DFT results

[r²SCAN] LaY2InO in P4/mmm, No. 123, neutral O interstitial, 30-atom simulation cell: largest shift of a host atom = 0.315 Å
[r²SCAN] ordered TiNb4Ge1.5Si1.5 in P1, No. 1, neutral H interstitial defect, 32-atom simulation cell: largest shift of a host atom = 0.058 Å
[r²SCAN] Sc6Cu2O in P21/c, No. 14, neutral Sc-site vacancy (site 2 of 3), 36-atom simulation cell: largest shift of a host atom = 0.241 Å
[r²SCAN] CsK2Cu3Sb2 in R-3m, neutral K interstitial, 32-atom cell: largest shift of a host atom = 1.264 Å
[r²SCAN] Sn2Ge3C in Cm, No. 8, neutral C interstitial, 30-atom simulation cell: largest shift of a host atom = 0.678 Å
[r²SCAN] Rh3PtTe8 in C2/m, No. 12, neutral B interstitial defect, 36-atom simulation cell: largest shift of a host atom = 1.854 Å
[GGA-PBEsol] EuCd2Sb2 in P-3m1, neutral Cd interstitial, 30-atom cell: largest shift of a host atom = 0.112 Å
[r²SCAN] BaRuSbO6 in P312, neutral Ba interstitial, 27-atom cell: largest shift of a host atom = 0.464 Å